Simulation summary

Q: What does r2SCAN+rVV10 give for CO over Mo(110) half covered by a (2×1) O adlayer in threefold hollows (coverage 0.89 × 10¹⁴ cm⁻², molecular state)?
A: The shortest bond from adsorbate C to surface Mo is 2.01 Å and the largest change in C-O bond length on adsorption is 0.032 Å.